Crystal & Symmetry & System & Theory & Remark & Result \\
\hline
CuInSiS4 & I-4 & - & MS0 & - & enthalpy of formation -0.59 eV per atom \\
Al2Se5 (aluminum selenide) & I4/m, No. 87 & +1% biaxial strain in the (001) plane, other dimensions held & PBEsol & - & static dielectric constant 19.6 \\
CsInTe2 (cesium indium telluride) & C2, No. 5 & - & PBEsol & - & enthalpy of formation -0.66 eV per atom \\
La2ZrNbGe2 & Immm & - & PBEsol & - & average DOS within approximately ±0.2 eV of the Fermi level 0.922 states/eV per atom; shear modulus (VRH average) 28.53 GPa; Young's modulus (Voigt–Reuss–Hill average) 75.40 GPa; isotropic Poisson ratio (VRH) 0.322; isotropic aggregate VP 3.887 km/s; transverse elastic wave velocity in the polycrystal 1.993 km/s \\
HfSTe & P3m1, No. 156 & - & rVV10 & - & lowest zone-center optical phonon frequency (negative if imaginary) 18.36 cm-1 \\
MgZnSe2 (magnesium zinc selenide) & R3m, No. 160 & -1.2% biaxial strain in the (0001) plane & SevenNet-l3i5 (machine-learned potential) & - & cell volume per atom 25.0 A^3/atom \\
SrGe2Bi & P4/mmm & - & PET-MAD-S 1.6 (machine-learned potential) & - & cell volume per atom 25.5 A^3/atom \\
YScB4 & P6/mmm & - & PET-OMat-S (machine-learned potential) & - & cell volume per atom 11.0 A^3/atom \\
SrPt5 & P6/mmm & - & r2SCAN-L & - & average DOS within approximately ±0.2 eV of the Fermi level 0.636 states/eV per atom \\
CaYPt2 intermetallic & P4/mmm, No. 123 & -0.75% uniaxial strain along [001] & rSCAN & - & average DOS within approximately ±0.2 eV of the Fermi level 0.409 states/eV per atom; avg. Fermi velocity vF 7.322 10⁵ m/s \\
AlBN2 & Cm, No. 8 & - & r2SCAN+rVV10 & - & cell volume per atom 8.6 A^3/atom \\
Ba3Lu4O9 (barium lutetium oxide) & R32, No. 155 & - & SevenNet-l3i5 (machine-learned potential) & - & compression modulus 107 GPa \\
Al2BiO8Sb & Immm, No. 71 & - & r2SCAN & - & lattice constant a 6.183 Å; lattice constant b 6.374 Å; lattice parameter c 6.492 Å; calculated density 6.656 g/cm^3; mean distance to the closest neighbouring atom 1.937 Å \\
AsIn2PSr2 & P-6m2, No. 187 & on the lattice of Sr2Au2PAs & r2SCAN & without LO-TO splitting & ω_max(Γ) 274 cm-1 \\
HfSe2Te2Zr & C2/m, No. 12 & -1.6% biaxial strain in the (100) plane & r2SCAN+D3(BJ) & - & cell volume per atom 27.9 A^3/atom \\
TaNb5C3 (tantalum niobium carbide) & R3, No. 146 & - & PBEsol & - & bulk resistivity at room temperature 32.8 μΩ·cm \\